Calculated properties

Q: What does r²SCAN give for Hf2CrIr in P4/mmm, tetragonal?
A: The density of states within about 0.4 eV of the Fermi level is 0.582 states/eV per atom, the spin polarisation near the Fermi level is -57.63 %, the shear modulus (Hill average) is 73.09 GPa, the Young's modulus (Hill average) is 192.2 GPa, the elastic constant C11 is 230.5 GPa and the elastic constant C12 is 162.0 GPa.

Task: estimate the GGA-PBEsol result for the point defect Re(Pb) in lead dioxide in Pnma, orthorhombic (site fraction 1/8).
Answer: density of states within about 0.4 eV of the Fermi level 0.109 states/eV per atom

Q: What does r2SCAN+SOC give for LaRh4Sn6 in I-42m, tetragonal?
A: The density of states within about 0.4 eV of the Fermi level is 0.401 states/eV per atom.

Task: estimate the r²SCAN result for the point defect F(B) in ditungsten boride in I4/mcm, tetragonal (site fraction 1/8).
Answer: density of states within about 0.4 eV of the Fermi level 0.569 states/eV per atom

Task: estimate the DFT-LDA result for InPd2SbBi in C2/m, monoclinic.
Answer: density of states within about 0.4 eV of the Fermi level 0.368 states/eV per atom

Q: What does DFT-LDA give for the point defect H(i)⁰ in ZrTi2MoN2 in P2/m, monoclinic (24-site supercell)?
A: The density of states within about 0.4 eV of the Fermi level is 0.477 states/eV per atom.

Task: estimate the r2SCAN+rVV10 result for Sc4IrNi2Zn in R-3m, rhombohedral.
Answer: density of states within about 0.4 eV of the Fermi level 0.595 states/eV per atom

Q: What does r²SCAN give for the point defect Al(Si) in Ag3SiTe4 in I-42m, tetragonal (site fraction 1/5)?
A: The density of states within about 0.4 eV of the Fermi level is 0.509 states/eV per atom.

Q: What does GGA-PBEsol give for the point defect Li(Nb) in A15 Nb3Te (doped with 4.17% lithium)?
A: The density of states within about 0.4 eV of the Fermi level is 0.553 states/eV per atom.

Q: What does HSE give for Sc substituting for Y in La3YSb4 in Cmmm (1 in 4)?
A: The density of states within about 0.4 eV of the Fermi level is 0.094 states/eV per atom.

Q: What does r2SCAN-L give for Nb6InS8 in P3 (remark: doubtful)?
A: The density of states within about 0.4 eV of the Fermi level is 0.318 states/eV per atom.

Task: estimate the HISS result for CaCo3B2 in P6/mmm, hexagonal.
Answer: density of states within about 0.4 eV of the Fermi level 0.124 states/eV per atom